Formula	Case	Theory	Remark	Equilibrium charge state for any Fermi level position in the Si gap [e]
Ti on Si's site near the interface of Si4O5N2 on Si(001)	1.5 Å into the amorphous Si4O5N2 from interface 2, at a site bonded to 1 N + 3 O	TASK	one site in one model; shallow levels aren't counted	0.00
N on Si's site with added H near the interface of HfO2 on Si(001)	2.1 Å into the Si from interface 1, the upper (001) face of Si against HfO2	r2SCAN	one site in one model; shallow levels aren't counted; includes a wider rearrangement of the stack	0.00
O interstitial near the interfaces of a Hf0.5Zr0.5O2/SiO2/Si(001) gate stack	1.9 Å into the amorphous Hf0.5Zr0.5O2 from interface 2, the first interface of SiO2 with Hf0.5Zr0.5O2, bonded to 2 Hf + 1 O at charge 0, bonded to 2 Hf + 1 Zr at charge -2	HISS	one site in one model; shallow levels aren't counted	-2
Si dangling bond (backed by two Si and one O) with added F near the interface of HfO2/SiO2 on Si(001) (model 2)	0.6 Å into the Si from interface 1, the upper (001) face of Si against SiO2	r2SCAN	one site in one model; shallow levels aren't counted; a lower structure may be missing	0.00
N-vacancy defect near the interface between Si3N4 and Si(001)	2.1 Å into the amorphous Si3N4 from interface 1	r2SCAN	one site in one model; shallow levels aren't counted; the defect moves or rebonds away from this site	1
O-vacancy defect near the interface between Al2O3 and Si(001)	0.5 Å into the amorphous Al2O3 from interface 2, the lower (001) face of Si against Al2O3, at a site bonded to 1 Al + 1 Si	HSE06	one site in one model; shallow levels aren't counted	0.00
Si(001)/SiO2 interface, model 2	Si dangling bond (backed by three Si, a model of the Pb1 centre) with added F near the interface, 1.1 Å into the Si from interface 2	r2SCAN	one site in one model; shallow levels aren't counted; a lower structure may be missing	0.00
N-vacancy defect near the interface between Si2N2O and Si(001)	0.4 Å into the amorphous Si2N2O from interface 1, at a site bonded to 3 Si	HSE06	one site in one model; shallow levels aren't counted	1